First-principles data

| crystal | system | theory | remark | segregation energy from a substitutional site in bulk Al3Sc (negative if bound) [eV] |
|---|---|---|---|---|
| Mo on an Al site at the Σ3 (112)[1-10] symmetric tilt grain boundary of L1_2-ordered Al3Sc | solute swapped for an Al atom 0.3 Å from the plane of the boundary, one per 1.64 nm² of boundary area | DFT-r2SCAN | not checked against measurements; the solute relaxes over 1 Å off that site | 0.09 |